Simulation summary

tetragonal SnY₂CaC (P4/mmm)
functional: r²SCAN
field gradient Vzz (Sn): 4.88 ×10²¹ V/m²
field gradient's asymmetry (Sn): 0.00
field gradient Vzz (C): 0.50 ×10²¹ V/m²
field gradient's asymmetry (C): 0.00

tetragonal Bi₂Y₂Ca (P4/mbm)
functional: r2SCAN+rVV10
field gradient Vzz (Bi): -0.47 ×10²¹ V/m²
field gradient's asymmetry (Bi): 0.17
quadrupole coupling size (Bi): 4.75 MHz
highest NQR line (Bi): 0.790 MHz

KAgGeF6 (P312)
functional: r²SCAN
field gradient Vzz (K): 0.149 ×10²¹ V/m²
field gradient's asymmetry (K): 0.00
quadrupole coupling size (K): 0.218 MHz
highest NQR line (K): 0.109 MHz
field gradient Vzz (Ag): 6.32 ×10²¹ V/m²
field gradient's asymmetry (Ag): 0.00

orthorhombic IrCa₂Sr (Cmcm)
functional: r²SCAN
field gradient Vzz (Sr): 4.66 ×10²¹ V/m²
field gradient's asymmetry (Sr): 0.05
quadrupole coupling size (Sr): 34.3 MHz
highest NQR line (Sr): 5.72 MHz
field gradient Vzz (Ca): 2.12 ×10²¹ V/m²
field gradient's asymmetry (Ca): 0.29

CsCuHfTeSe2 (P21/m)
functional: r2SCAN+rVV10
field gradient Vzz (Cs): -9.13 ×10²¹ V/m²
field gradient's asymmetry (Cs): 0.22
quadrupole coupling size (Cs): 0.758 MHz
highest NQR line (Cs): 0.161 MHz
field gradient Vzz (Cu): 2.21 ×10²¹ V/m²
field gradient's asymmetry (Cu): 0.20

orthorhombic KCaAsO₄·8H₂O (Amm2)
functional: r2SCAN+rVV10
field gradient Vzz (K): -1.69 ×10²¹ V/m²
field gradient's asymmetry (K): 0.82
quadrupole coupling size (K): 2.47 MHz
highest NQR line (K): 1.37 MHz
field gradient Vzz (Ca): 1.64 ×10²¹ V/m²
field gradient's asymmetry (Ca): 0.40

La3Cu2Au3 (Cmcm)
functional: r²SCAN
field gradient Vzz (Cu): 5.86 ×10²¹ V/m²
field gradient's asymmetry (Cu): 0.09
quadrupole coupling size (Cu): 31.2 MHz
highest NQR line (Cu): 15.6 MHz

tetragonal OsNaO₄ (I4₁/a)
functional: r²SCAN
field gradient Vzz (Na): 0.25 ×10²¹ V/m²
field gradient's asymmetry (Na): 0.00
quadrupole coupling size (Na): 0.620 MHz
highest NQR line (Na): 0.310 MHz
field gradient Vzz (O): 7.17 ×10²¹ V/m²
field gradient's asymmetry (O): 0.79

orthorhombic Rh₆Ti₅Mg (Immm)
functional: r²SCAN
field gradient Vzz (Mg): -0.29 ×10²¹ V/m²
field gradient's asymmetry (Mg): 0.14
quadrupole coupling size (Mg): 1.42 MHz
highest NQR line (Mg): 0.423 MHz

orthorhombic Ce₂LiRbSe₄ (Cmcm)
functional: r2SCAN+rVV10
field gradient Vzz (Rb): 1.29 ×10²¹ V/m²
field gradient's asymmetry (Rb): 0.83
quadrupole coupling size (Rb): 4.18 MHz
highest NQR line (Rb): 2.32 MHz
field gradient Vzz (Li): -0.06 ×10²¹ V/m²
field gradient's asymmetry (Li): 0.17

HgCoBr4 (P-42c)
functional: r2SCAN+U+rVV10
field gradient Vzz (Co): -1.26 ×10²¹ V/m²
field gradient's asymmetry (Co): 0.31
quadrupole coupling size (Co): 12.8 MHz
highest NQR line (Co): 2.72 MHz
field gradient Vzz (Br): -27.7 ×10²¹ V/m²
field gradient's asymmetry (Br): 0.77

C15H10ClN3O5 (P-1)
functional: r2SCAN+rVV10
field gradient Vzz (Cl): 35.1 ×10²¹ V/m²
field gradient's asymmetry (Cl): 0.17
quadrupole coupling size (Cl): 69.4 MHz
highest NQR line (Cl): 34.9 MHz

monoclinic TaBa₂Li₃N₄ (C2/c)
functional: r²SCAN
field gradient Vzz (Ba): 10.8 ×10²¹ V/m²
field gradient's asymmetry (Ba): 0.73
quadrupole coupling size (Ba): 61.9 MHz
highest NQR line (Ba): 33.6 MHz
field gradient Vzz (Ta): 3.59 ×10²¹ V/m²
field gradient's asymmetry (Ta): 0.72

rhombohedral ScK₂CsI₆ (R3)
functional: r2SCAN+rVV10
field gradient Vzz (Cs): 3.00 ×10²¹ V/m²
field gradient's asymmetry (Cs): 0.00
quadrupole coupling size (Cs): 0.249 MHz
highest NQR line (Cs): 0.053 MHz
field gradient Vzz (Sc): -0.189 ×10²¹ V/m²
field gradient's asymmetry (Sc): 0.00

orthorhombic C₁₄H₁₆CuN₆S₂ (Cmc2₁)
functional: r2SCAN+rVV10
field gradient Vzz (Cu): -9.01 ×10²¹ V/m²
field gradient's asymmetry (Cu): 0.15
quadrupole coupling size (Cu): 47.9 MHz
highest NQR line (Cu): 24.1 MHz

tetragonal VBeNaO₄ (I4̄)
functional: r²SCAN
field gradient Vzz (Na): 1.02 ×10²¹ V/m²
field gradient's asymmetry (Na): 0.00
quadrupole coupling size (Na): 2.55 MHz
highest NQR line (Na): 1.28 MHz
field gradient Vzz (Be): 0.02 ×10²¹ V/m²
field gradient's asymmetry (Be): 0.00